First-principles data

With HISS, we obtain for a P substitutional on O in monoclinic HfO2 (O site surrounded by 4 Hf atoms averaging 2.20 Å away, m_tot(q = +5) = 0 μB, m_tot(q = +4) = 1 μB, q = +5 not in its ground-state configuration) (remark: it has rearranged away from the named sites; one charge is never the lowest (negative U); an unsure charge correction; such values missed their lab check) a photon energy of vertical emission on electron capture at charge +5, if radiative of 1.26 eV and a vertical photoionization energy for electron emission from charge state +4 of 6.18 eV.

Calculations on the O self-interstitial in alpha-quartz SiO2 [P3_221, #154] (total spin moment of 1 μB in the -1 charge state and 0 μB in the -2 charge state, with a metastable structure in the -1 charge state) with HISS (remark: such values missed their lab check) yield a photon energy of vertical emission on electron capture at charge -1, if radiative of 1.59 eV, a vertical photoionization energy for electron emission from charge state -2 of 5.93 eV, an Eem for hole capture at q = -2 (vertical, if radiative) of 3.04 eV and a vertical hole photoionization energy of the defect in charge state -1 of 7.38 eV.

Calculations on a substitutional Y dopant in c-Si (total magnetic moment 0 μB for q = +1 and 1 μB for q = 0) with r²SCAN (remark: such energies were too low in their lab check) yield a photon energy of vertical emission on electron capture at charge +1, if radiative of 0.53 eV and a vertical hole photoionization energy of the defect in charge state +1 of 0.24 eV.

Calculations on an Os substitutional on Si in beta-Si3N4 [P6_3/m, #176] (total spin moment of 1 μB in the -1 charge state and 0 μB in the -2 charge state, with a metastable structure in the -2 charge state) with HISS (remark: one charge is never the lowest (negative U); a lower electronic state was found; such values missed their lab check) yield a photon energy of vertical emission on electron capture at charge -1, if radiative of 0.60 eV, a vertical photoionization energy for electron emission from charge state -2 of 2.18 eV, an Eem for hole capture at q = -2 (vertical, if radiative) of 4.44 eV and a vertical hole photoionization energy of the defect in charge state -1 of 6.02 eV.